Computed values

[PET-OMat-S (machine-learned potential)] Sr₄Mg₅La (No. 123): shear modulus (Hill average) = 13.53 GPa, Young's modulus (Hill average) = 33.37 GPa, elastic constant C11 = 30.83 GPa, elastic constant C12 = 17.45 GPa, elastic constant C13 = 15.34 GPa, elastic constant C33 = 29.75 GPa
[PET-OMat-S (machine-learned potential)] Zn₄SeTe₂S (No. 8): shear modulus (Hill average) = 25.06 GPa, Young's modulus (Hill average) = 64.51 GPa, highest zone-centre vibration of the computed cell = 266.6 cm⁻¹, energy of mixing from Zn4SeTe3 and Zn4SeS3 in the Cm structure = 30.40 meV/atom, Poisson's ratio (Hill average) = 0.287, longitudinal speed of sound in a polycrystal = 4.063 km/s
[PET-MAD-S 1.6 (machine-learned potential)] Zn₆S₂Te₃Se (No. 1): shear modulus (Hill average) = 27.88 GPa, Young's modulus (Hill average) = 71.79 GPa, highest zone-centre vibration of the computed cell = 297.4 cm⁻¹, energy of mixing from Zn3SSe2 and Zn3STe2 in the Cc structure = 7.545 meV/atom, Poisson's ratio (Hill average) = 0.287, longitudinal speed of sound in a polycrystal = 4.226 km/s
[MACE-MPA-0 (machine-learned potential)] Zr₆C₂N₃O (No. 12): shear modulus (Hill average) = 142.8 GPa, Young's modulus (Hill average) = 359.2 GPa, highest zone-centre vibration of the computed cell = 553.8 cm⁻¹, energy of mixing from Zr6C5O and Zr6N5O in the C2/m structure = -52.57 meV/atom, Poisson's ratio (Hill average) = 0.258, longitudinal speed of sound in a polycrystal = 7.915 km/s
[MACE-MPA-0+D3(BJ) (machine-learned potential)] Rb₂TeSe₂ (No. 36): shear modulus (Hill average) = 8.88 GPa, Young's modulus (Hill average) = 22.97 GPa, Poisson's ratio (Hill average) = 0.293, longitudinal speed of sound in a polycrystal = 2.654 km/s, transverse speed of sound in a polycrystal = 1.436 km/s, elastic Debye temperature = 145.6 K
[PET-OMAD-S (machine-learned potential)] Na₂Li₂CaBi₂ (No. 166): shear modulus (Hill average) = 18.51 GPa, Young's modulus (Hill average) = 44.09 GPa, elastic constant C11 = 54.45 GPa, elastic constant C12 = 10.48 GPa, elastic constant C13 = 11.50 GPa, elastic constant C33 = 40.04 GPa
[PET-MAD-S 1.6 (machine-learned potential)] Ga6NP3As2 (Pm): shear modulus (Hill average) = 50.15 GPa, Young's modulus (Hill average) = 124.8 GPa, Poisson's ratio (Hill average) = 0.244, Vickers hardness (empirical estimate) = 7.573 GPa, longitudinal speed of sound in a polycrystal = 5.540 km/s, transverse speed of sound in a polycrystal = 3.223 km/s
[HSE06] CsRb₂Au₃SbAs (No. 160): shear modulus (Hill average) = 7.47 GPa, Young's modulus (Hill average) = 19.65 GPa, energy of mixing from CsRb2Au3As2 and CsRb2Au3Sb2 in the R-3m structure = 1.734 meV/atom, Poisson's ratio (Hill average) = 0.316, longitudinal speed of sound in a polycrystal = 2.037 km/s, transverse speed of sound in a polycrystal = 1.056 km/s
[PET-MAD-S 1.6+D3(BJ) (machine-learned potential)] Cu4Al4TeSe3S4 (P1): shear modulus (Hill average) = 30.62 GPa, Young's modulus (Hill average) = 80.84 GPa, highest zone-centre vibration of the computed cell = 431.6 cm⁻¹, energy of mixing from CuAlSeS and CuAlTeS in the P-4 structure = 4.331 meV/atom, Poisson's ratio (Hill average) = 0.320, longitudinal speed of sound in a polycrystal = 5.130 km/s
[MACE-MPA-0 (machine-learned potential)] Ti2Zn5Si (Pbam): shear modulus (Hill average) = 65.57 GPa, Young's modulus (Hill average) = 166.9 GPa, Poisson's ratio (Hill average) = 0.273, longitudinal speed of sound in a polycrystal = 5.718 km/s, transverse speed of sound in a polycrystal = 3.196 km/s, elastic Debye temperature = 433.6 K
[Stillinger-Weber (force field)] Hg2Zn3SeTe4 (R3m): shear modulus (Hill average) = 18.71 GPa, Young's modulus (Hill average) = 49.90 GPa, elastic constant C11 = 77.01 GPa, elastic constant C12 = 37.66 GPa, elastic constant C13 = 35.39 GPa, elastic constant C33 = 79.69 GPa
[r2SCAN] K₂HfH₂F₄ (No. 38): shear modulus (Hill average) = 32.29 GPa, Young's modulus (Hill average) = 81.70 GPa, Poisson's ratio (Hill average) = 0.265, longitudinal speed of sound in a polycrystal = 4.591 km/s, transverse speed of sound in a polycrystal = 2.596 km/s, elastic Debye temperature = 366.6 K
[SevenNet-l3i5 (machine-learned potential)] CoNiCu₂ (No. 187): shear modulus (Hill average) = 59.95 GPa, Young's modulus (Hill average) = 162.6 GPa, elastic constant C11 = 281.9 GPa, elastic constant C12 = 164.1 GPa, elastic constant C13 = 117.3 GPa, elastic constant C33 = 334.6 GPa
[MACE-MPA-0 (machine-learned potential)] ScTiNi2 (P4/mmm): shear modulus (Hill average) = 36.66 GPa, Young's modulus (Hill average) = 99.50 GPa, elastic constant C11 = 175.9 GPa, elastic constant C12 = 102.4 GPa, elastic constant C13 = 89.80 GPa, elastic constant C33 = 139.4 GPa
[r2SCAN] HfS₂ (No. 227): shear modulus (Hill average) = 33.80 GPa, Young's modulus (Hill average) = 82.57 GPa, elastic constant C11 = 81.42 GPa, elastic constant C12 = 33.42 GPa, elastic constant C44 = 42.51 GPa, Poisson's ratio (Hill average) = 0.222
[MACE-MPA-0 (machine-learned potential)] BaCuSbSe₃ (No. 11): shear modulus (Hill average) = 17.28 GPa, Young's modulus (Hill average) = 43.96 GPa, Poisson's ratio (Hill average) = 0.272, longitudinal speed of sound in a polycrystal = 3.175 km/s, transverse speed of sound in a polycrystal = 1.776 km/s, elastic Debye temperature = 193.2 K